Calculated properties

Crystal	Symmetry	System	Method	Remark	Result
4H-SiC	P63mc	vacancy of C next to a vacancy of Si, 4H polytype, charge -3, spin 1/2, on the hexagonal site of C and the quasi-cubic site of Si, about Cs symmetry, nucleus: Si with 3 C at 1.87 to 1.90 Å, with the most spin	r2SCAN on HSE06 geometries	-	net spin on the atom (in its Voronoi cell) 0.399 electrons
Si	-	Mg at a substitutional site (Mg_Si), charge 0, spin 1, about C3v symmetry, nucleus: Si with 3 Si at 2.32 to 2.33 Å and 1 Mg at 2.61 Å, with the most spin, mean of 3 alike	HSE06	-	net spin on the atom (in its Voronoi cell) 0.301 electrons; net s spin on the atom (in its PAW sphere) 0.011 electrons; net p spin on the atom (in its PAW sphere) 0.121 electrons; net d spin on the atom (in its PAW sphere) 0.002 electrons
aluminum nitride (AlN)	-	Mg substituting for Al (Mg_Al), charge 0, spin 1/2, about C3v symmetry, nucleus: Al with 4 N at 1.84 to 1.91 Å, 3.78 Å from the atom with the most spin, mean of 6 alike	HSE06	-	net spin on the atom (in its Voronoi cell) -0.001 electrons
β-Si3N4	P63/m	Au on Si's site, charge +1, spin 1, about C1 symmetry, nucleus: Si with 4 N at 1.70 to 1.77 Å, 1.77 Å from the atom with the most spin	r2SCAN on HSE06 geometries	-	net spin on the atom (in its Voronoi cell) 0.001 electrons
alpha-quartz SiO2	-	Zr substituting for Si (Zr_Si), charge -1, spin 1/2, about C2 symmetry, nucleus: Si with 4 O at 1.60 to 1.62 Å, 4.96 Å from the atom with the most spin, mean of 2 alike	r2SCAN on HSE06 geometries	a lower, rearranged state exists	net spin on the atom (in its Voronoi cell) 0.002 electrons
monoclinic HfO2	P21/c	Ni substituting for Hf (Ni_Hf), charge 0, spin 1, about C1 symmetry, nucleus: Hf with 7 O at 2.04 to 2.25 Å, 3.82 Å from the atom with the most spin	HSE06	the ground state is unsure	net spin on the atom (in its Voronoi cell) -0.011 electrons; net p spin on the atom (in its PAW sphere) -0.001 electrons; net d spin on the atom (in its PAW sphere) -0.011 electrons
zinc-blende GaP	F-43m	vacancy of Ga, charge 0, spin 3/2, about Td symmetry, nucleus: Ga with 4 P at 2.36 Å, 5.95 Å from the atom with the most spin, mean of 12 alike	DD-PBE0 on HSE06 geometries	-	net spin on the atom (in its Voronoi cell) 0.000 electrons